DFT results

When a C atom (in C9H17N2Zr; bonded to 3 H and N; one of 4 alike) of the adsorbed product of the step N-H* + ZrCp(NMe2)3 → N-Zr(C5H5)(NMe2)2* + HNMe2 on AlN(10-10) with one NH2 on each surface Al atom and one H on each surface N atom (coverage 1.08 per nm²) is calculated with PBEsol ΔSCF on r2SCAN+rVV10 geometries (remark: not checked against measurements; the product may have lower forms), the C 1s CLS w.r.t. C coordinated to 3 H and 1 N in the free CpZr(NMe2)3 molecule is -1.40 eV.